Computed values

- B2 TiRu (Pm-3m): PET-MAD-S 1.6 (machine-learned potential) polycrystalline P-wave velocity 5.977 km s⁻¹, aggregate shear-wave velocity VS 3.475 km s⁻¹, Debye temperature from elastic constants 470.6 K
- Ba4TeSe3 (Pm-3m): GGA-PBEsol polycrystalline P-wave velocity 3.579 km s⁻¹, aggregate shear-wave velocity VS 2.033 km s⁻¹, Debye temperature from elastic constants 202.0 K
- Zn4Te3Se (P-43m, cubic): LDA polycrystalline P-wave velocity 4.039 km s⁻¹, aggregate shear-wave velocity VS 2.144 km s⁻¹, Debye temperature from elastic constants 241.9 K
- zinc-blende silver iodide: GFN1-xTB (tight binding) polycrystalline P-wave velocity 3.167 km s⁻¹, aggregate shear-wave velocity VS 1.315 km s⁻¹, Debye temperature from elastic constants 134.2 K [experiment: longitudinal speed of sound 2.28 km/s (B3, polycrystal), transverse speed of sound 0.86 km/s (B3, polycrystal), Debye temperature 134 K (zincblende)]
- Cd2ZnBa3 (P-3m1, trigonal): LDA polycrystalline P-wave velocity 2.907 km s⁻¹, aggregate shear-wave velocity VS 1.660 km s⁻¹, Debye temperature from elastic constants 171.6 K
- rock-salt SrSe (Fm-3m): GGA-PBEsol polycrystalline P-wave velocity 4.264 km s⁻¹, aggregate shear-wave velocity VS 2.508 km s⁻¹, Debye temperature from elastic constants 267.2 K
- B4As3N (P-43m): LDA polycrystalline P-wave velocity 8.559 km s⁻¹, aggregate shear-wave velocity VS 5.426 km s⁻¹, Debye temperature from elastic constants 794.1 K
- NiGa (Pm-3m), on the lattice of RuGa: MACE-MPA-0 (machine-learned potential) polycrystalline P-wave velocity 3.357 km s⁻¹, aggregate shear-wave velocity VS 1.228 km s⁻¹, Debye temperature from elastic constants 172.1 K